Mn2Co3Ge in P-3m1, P = 6 GPa; MACE-MPA-0 (machine-learned potential); G_H: 103.9 GPa; VRH Young's modulus: 266.5 GPa; elastic stiffness c11: 388.2 GPa; elastic stiffness c12: 136.0 GPa; elastic stiffness c13: 97.67 GPa; elastic stiffness c33: 397.8 GPa
CoPdGe2Si2 in R-3m; MACE-MPA-0 (machine-learned potential); G_H: 28.49 GPa; VRH Young's modulus: 79.52 GPa; elastic stiffness c11: 153.2 GPa; elastic stiffness c12: 96.70 GPa; elastic stiffness c13: 122.5 GPa; elastic stiffness c33: 173.8 GPa
KTaSe2 in P63/mmc; PBEsol; G_H: 43.03 GPa; VRH Young's modulus: 106.2 GPa; elastic stiffness c11: 125.5 GPa; elastic stiffness c12: 39.64 GPa; elastic stiffness c13: 33.75 GPa
aluminum monoselenide (AlSe) in P6_3mc, constrained to the GaSe lattice; r2SCAN+D3(BJ); G_H: 21.43 GPa; VRH Young's modulus: 53.72 GPa; elastic stiffness c11: 100.8 GPa; elastic stiffness c12: 28.27 GPa; elastic stiffness c13: 13.12 GPa
Co2Zn2AlSn in Amm2; MACE-MPA-0 (machine-learned potential); G_H: 54.29 GPa; VRH Young's modulus: 139.5 GPa; Poisson's ratio (Voigt–Reuss–Hill average): 0.285; longitudinal acoustic velocity (polycrystalline average): 5.158 km/s; isotropic aggregate V_S: 2.830 km/s; elastic Debye temperature θ_D: 372.0 K
Ga4As3P in P-43m; LDA; G_H: 46.64 GPa; VRH Young's modulus: 117.2 GPa; elastic stiffness c11: 123.6 GPa; elastic stiffness c12: 58.53 GPa; elastic stiffness c44: 59.36 GPa
MgMnZn in P4/nmm; PET-OMat-S (machine-learned potential) (remark: doubtful: it relaxed to a cell whose proportions differ from the given one's by over 8%); G_H: 29.99 GPa; VRH Young's modulus: 76.62 GPa; elastic stiffness c11: 84.39 GPa; elastic stiffness c12: 35.55 GPa; elastic stiffness c13: 51.54 GPa; elastic stiffness c33: 70.84 GPa
Pt5Ag in Cmmm; SevenNet-l3i5 (machine-learned potential); G_H: 49.82 GPa; VRH Young's modulus: 138.7 GPa; Poisson's ratio (Voigt–Reuss–Hill average): 0.392; longitudinal acoustic velocity (polycrystalline average): 3.868 km/s; isotropic aggregate V_S: 1.631 km/s; elastic Debye temperature θ_D: 217.9 K
CoNiAl2 in I4/mmm; PET-OMat-S (machine-learned potential); G_H: 67.68 GPa; VRH Young's modulus: 178.2 GPa; elastic stiffness c11: 287.8 GPa; elastic stiffness c12: 49.73 GPa; elastic stiffness c13: 149.2 GPa; elastic stiffness c33: 188.1 GPa
BaGe2Te3 in P-3m1; PET-MAD-S 1.6 (machine-learned potential); G_H: 25.46 GPa; VRH Young's modulus: 63.34 GPa; elastic stiffness c11: 70.79 GPa; elastic stiffness c12: 16.04 GPa; elastic stiffness c13: 32.69 GPa; elastic stiffness c33: 69.53 GPa
SrRh2Se6 in P-31m; MACE-MPA-0 (machine-learned potential); G_H: 17.80 GPa; VRH Young's modulus: 48.28 GPa; elastic stiffness c11: 98.95 GPa; elastic stiffness c12: 66.48 GPa; elastic stiffness c13: 35.54 GPa; elastic stiffness c33: 61.97 GPa
RbBe4As3 in P4/mmm, constrained to the CsBe4As3 lattice; LDA; G_H: 30.88 GPa; VRH Young's modulus: 74.84 GPa; elastic stiffness c11: 134.7 GPa; elastic stiffness c12: 3.30 GPa; elastic stiffness c13: 15.59 GPa